DFT results

Boltzmann equation in PET-OMat, on a structure that the potential relaxed and DFT didn't gives infinite-layer CaCuO2 (temperature: 300) a phonon ⟨Γ/ω⟩ at 300 K (MLIP, BTE) of 4.72 %, a wave-like tunneling fraction of κL at 300 K from the Boltzmann transport equation with a machine learning potential of 5.15 %, a four-phonon scattering rate normalized to the total rate for heat-carrying phonons at 300 K (BTE with MLP force constants) of 17.7 % and a phonon mean free path at which the normalized cumulative κL reaches 0.5 (BTE with an MLFF, T = 300 K) of 8.2 nm.